Simulation summary

amorphous Ga-Zn oxide (Ga:Zn = 5:1), Zn atom (neighbours O at 2.01, 2.04, 2.05, 2.06 and 2.12 Å; nearest metal Ga at 2.93 Å; 5.01 Å from the defect) at an O vacancy (charge +1; the missing O was bonded to 2 Ga and 1 Zn; nearest metals Ga at 1.8 Å, Zn at 2.0 Å, Ga at 2.7 Å, Ga at 3.2 Å and Ga at 3.7 Å) by HSE06 on r2SCAN geometries (remark: a learned potential made the glass; this form is never the stable one in HSE06) → s-orbital spin population in the atom's PAW sphere 0.002 electrons, α minus β p-electron population in the atom's PAW sphere 0.002 electrons, on-site d spin population (PAW sphere) 0.001 electrons
bare Mo(110), reaction MoCl5 → MoCl4* + Cl* at a full inhibitor layer of benzotriazole (bound by benzotriazole → C6H5N3*; 2.0 per nm²), 1.54 nm² cell, gas at 10 Pa by transition-state theory on optB88-vdW//r2SCAN+rVV10 (remark: not checked against measurements; an upper limit; the inhibitors move aside, over an unknown barrier; with estimated vibrations) → log10(r_net / s⁻¹) per site at 250 °C, competing reactions neglected 4.1, log10(r_net / s⁻¹) per site at 400 °C, competing reactions neglected 4.1, log10(r_net / s⁻¹) per site at 550 °C, competing reactions neglected 4.0
model SiOCH: methylated a-SiO2, 2.8 Si-CH3 nm⁻², 1.4 OH nm⁻², reaction [C4H10O3Si]H* + Ru(EtCp)2 → [C4H10O3Si]Ru(EtCp)* + EtCpH (Ru(EtCp)2 = bis(ethylcyclopentadienyl)ruthenium) at a full inhibitor layer of butyltrihydroxysilane (bound by Si(nBu)(OH)3 → SiC4H11O3* + H*; 2.8 per nm²), less one molecule per cell,, supercell area of 1.45 nm² by optB88-vdW//r2SCAN+rVV10 (remark: not checked against measurements; one patch of a glass that a learned potential made; the separated products may be too high; the slab may have a lower form) → overall reaction energy, separated reactants to separated products 1.44 eV
wurtzite Al0.75Sc0.25N with Zn on 18.8% of the cation sites and compensating vacancies on 6.25% of the N sites, stress-free, one quasi-random Al27Sc12Zn9N45 cell, single domain by DFT-PBEsol (remark: the same calculation in r2SCAN+rVV10 missed its lab check) → d33 piezoelectric coefficient 24.5 pm/V, d31 piezoelectric coefficient -8.5 pm/V, d15 piezoelectric coefficient -2.9 pm/V, effective d33,f of a film clamped by its substrate, along c 13.59 pm/V
rhombohedral Cu9S5 (R-3m, No. 166), r2SCAN-optimized geometry by r2SCAN + Boltzmann transport with a constant mean free path (remark: this method missed its lab check; so anisotropic that a polycrystal's value can lie far from the mean) → low-field ordinary Hall constant at 295 K for a field applied along the a direction (positive if hole-like) 11.4 ×10⁻¹⁰ m³/C, low-field ordinary Hall coefficient R_H at 295 K for B ∥ c 13.8 ×10⁻¹⁰ m³/C, direction-averaged ordinary low-field Hall coefficient R_H at 295 K (negative for electrons) 12.2 ×10⁻¹⁰ m³/C
amorphous In-Ga oxide (In:Ga = 3:1), O atom (bonded to 4 In; 3.07 Å from the defect) at an O vacancy holding one H (charge +1; as H on metal; the missing O was bonded to 3 In; nearest metals In at 2.0 Å, In at 2.1 Å, In at 2.2 Å, In at 3.7 Å and In at 3.7 Å) by HSE06 on r2SCAN geometries (remark: such values missed their lab check; a learned potential made the glass) → NQCC C_Q for ¹⁷O -2.74 MHz
cubic yttrium oxide, Li on the Y site, lattice site of multiplicity 8 and Wyckoff letter a, bonded to 6 O, bond lengths averaging 2.28 Å by DFT-HSE06 (remark: a charge may not be stable; the host's gap may be too narrow) → charge-state transition level (3+/2+) referenced to the VBM 0.18 eV, charge-state transition level (3+/2+) under the CBM 5.48 eV
gas-phase reaction Zn(OEt)2 + HF → ZnF(OEt) + EtOH by PBE0-D3(BJ) → magnitude of the imaginary frequency at the transition state 327 cm-1, transition-state F-H bond length (bond being broken) 1.105 angstrom, transition-state Zn-O bond length (bond being broken) 1.869 angstrom, O-H distance of the forming bond at the TS 1.256 angstrom, Zn-F distance of the forming bond at the TS 2.149 angstrom